DFT results

a-InGaZnO (In:Ga:Zn = 3:1:2), O atom (bonded to 1 In and 2 Ga at 1.85 to 2.22 Å), quenched structure 1, no defects by HSE06 on r²SCAN geometries (remark: such values missed their lab check; a learned potential made the glass) → ¹⁷O NMR quadrupolar coupling parameter C_Q 6.33 MHz
amorphous InGaZnO₄, O atom (bonded to 2 Ga and 1 Zn; 3.49 Å from the defect) at an O vacancy (charge +2; the missing O was bonded to 1 In and 2 Zn; nearest metals In at 2.2 Å, Zn at 2.4 Å, Zn at 2.5 Å, Ga at 2.7 Å and Ga at 2.8 Å) by LAK on r²SCAN geometries (remark: such values missed their lab check; a learned potential made the glass) → ¹⁷O NMR quadrupolar coupling parameter C_Q 5.94 MHz
amorphous In-Ga oxide (In:Ga = 3:1), O atom (bonded to 3 In and 1 Ga at 1.88 to 2.20 Å), defect-free, quenched sample 3 by LAK on r²SCAN geometries (remark: such values missed their lab check; a learned potential made the glass) → ¹⁷O NMR quadrupolar coupling parameter C_Q 2.78 MHz
a-InGaZnO (In:Ga:Zn = 1:1:4), O atom (bonded to 2 In and 1 Zn at 1.89 to 2.05 Å), quenched structure 1, no defects by r2SCAN (remark: such values missed their lab check; a learned potential made the glass) → ¹⁷O NMR quadrupolar coupling parameter C_Q 4.79 MHz, EFG asymmetry parameter η 0.50